Calculated properties

rev-vdW-DF2 gives *MoOCl4 → *MoOCl3 + *Cl on Mo(110) predosed with oxygen to 5.3 atoms nm⁻² (surface cell area 1.12 nm²) (remark: the layer rearranges into a higher form than its reference, and a lower one may exist) a breaking Mo-Cl bond distance at the TS of 2.85 Å, an abs(ν_imag) at the TS, rigid slab of 24 cm⁻¹, a net QTAIM charge on the adsorbate in the transition state of -2.08 e and a ZPE correction to the forward barrier of 0.00 eV.

rev-vdW-DF2 gives cleavage of chlorine from surface-bound MoO2Cl2, with MoO2Cl and Cl both staying adsorbed, on Mo3Si(110) terminated by silicon (remark: it probably has a faster way to split) a breaking Mo-Cl bond distance at the TS of 3.25 Å, an abs(ν_imag) at the TS, rigid slab of 71 cm⁻¹, a net QTAIM charge on the adsorbate in the transition state of -2.20 e and a ZPE correction to the forward barrier of -0.01 eV.